Simulation summary

Within r2SCAN+rVV10, the band of the wag of SiH2 bonded to C and Ge (mixed with the rock of CH3 bonded to Si; one mode per cell) at the reacting site after the step SiH3CH3(g) → SiH2CH3* + H* (at the two atoms of one dimer (bare Si and bare Ge)) on (2×1) reconstruction of clean Si(001) (lateral cell size 2.4 nm²) (remark: the product may have lower forms) is found to have a share of the named motion in the band of 46 %.
Within r2SCAN+rVV10, the band of the antisymmetric deformation of CH3 bonded to C (mixed with the antisymmetric deformation of CH3 bonded to N; scissor of CH2 bonded to C and N; 10 modes per cell) at the reacting site after the step Hf(NEtMe)4 → Hf(NEtMe)3* + NEtMe* on β-Si3N4(0001) with no adsorbed species (lateral cell size 1.5 nm²) (remark: the product may have lower forms) is found to have a share of the named motion in the band of 57 %.
Within r2SCAN+rVV10, the band of the wag of CH2 bonded to two C (one mode per cell) at the reacting site after the step O-H* + Si(nPr)Cl3 → O-Si(nPr)Cl2* + HCl on amorphous SiO2 with 4.1 OH per nm² (1.5 nm² cell) (remark: one small patch, and a learned potential made the glass; the product may have lower forms) is found to have a share of the named motion in the band of 64 %.
The band of the bend of OH bonded to Hf (one mode per cell) at the reacting site before the step O-H* + WF6 → O-WF5* + HF on hydroxylated monoclinic HfO2(-111), with 2.3 terminal OH and 2.3 bridging OH per nm² (1.3 nm² cell) was studied in r2SCAN+rVV10, where its share of the named motion in the band equals 78 %.
The band of the skeletal bend at N bonded to two C and Hf (mixed with the skeletal bend at Hf bonded to Ge and three N; N-C stretch of CH3 bonded to N; the highest in wavenumber of 3 such; one mode per cell) at the reacting site after the step Ge-H* + Hf(NEtMe)4 → Ge-Hf(NEtMe)3* + HNEtMe on H/Ge(100)-(2×1) at 1 ML coverage (one H on each dimerized Ge) (lateral cell size 1.3 nm²) was studied in r2SCAN+rVV10 (remark: the product may have lower forms), where its share of the named motion in the band equals 16 %.
The band of the rock of CH3 bonded to Si (mixed with the antisymmetric Si-C stretch of CH3 bonded to Si; the 2nd highest in wavenumber of 3 such; 2 modes per cell) at the reacting site after the step SiMe3(NMe2) → SiMe3* + NMe2* on bare α-Al2O3(0001) (1.4 nm² cell) was studied in r2SCAN+rVV10 (remark: the product may have lower forms), where its share of the named motion in the band equals 59 %.
Within r2SCAN+rVV10, the band of the rock of CH3 bonded to Si (the highest in wavenumber of 3 such; 3 modes per cell) at the reacting site after the step O-H* + SiMe3(NMe2) → O-SiMe3* + HNMe2 on hydroxylated MgO(111), with 13.1 bridging OH per nm² (lateral cell size 0.9 nm²) (remark: the product may have lower forms) is found to have a share of the named motion in the band of 79 %.